When bcc Mo asymmetric Σ27 35.4° (1 -4 1)/(-11 -4 5) grain boundary with interstitial C (stability rank 43 (of 67 sites, from the most stable down) by ML interatomic potential, 0.79 solute atoms per nm² of area) is calculated with r²SCAN, the shortest C–Mo interatomic distance is 2.06 angstrom, the C solute Bader net charge is -1.47 e and the carbon solute atomic volume from Voronoi tessellation is 10.0 Å^3.